First-principles data

formula; symmetry; experiment; theory; remark; formation enthalpy [eV per atom]
NbRuN2Br2; P-6m2; -; PET-OMat-S (machine-learned potential); doubtful: it relaxed to a cell whose proportions differ from the given one's by over 8%; 0.1
ScTaO4; P-4m2; -; r²SCAN; doubtful: it includes the strain energy of another functional's geometry; -3.4
BiP3Se2Te4; Imm2; -; revPBE; -; 0.2
ordered Hg0.5Zn0.5S; P3m1; -; LDA; -; -0.6
SiGe7; P3m1; -; rSCAN; doubtful: it includes the strain energy of another functional's geometry; 0.0
CdAgPO4; Cmcm; -; MACE-MPA-0+D3(BJ) (machine-learned potential); -; -1.7
ordered Si1.5Ge0.5C; I-4m2; -; PBEsol; -; 0.1
PtNiGe; I-4m2; -; PBE; -; -0.3
wurtzite BeSe; -; -; revPBE; -; -0.7
InBAsSb; Pmm2; -; LAK; doubtful: it includes the strain energy of another functional's geometry; 0.3
V2CN; P4/mmm; -; PET-OMat-S (machine-learned potential); -; -0.8
PdCo3Ge4; Pm; -; PBE; -; -0.3
CsCl-type ThAs; -; -; PET-OMat-S (machine-learned potential); -; -1.1
ZrSiO4; P-4m2; ZrSiO4 (phase not stated): formation enthalpy -3.517 eV/atom (298 K); LDA; -; -3.0
HfTiSe4; I41/amd; -; MACE-MPA-0+D3(BJ) (machine-learned potential); -; -0.9
Ta2WN3; P-6; -; MACE-MPA-0 (machine-learned potential); -; -0.7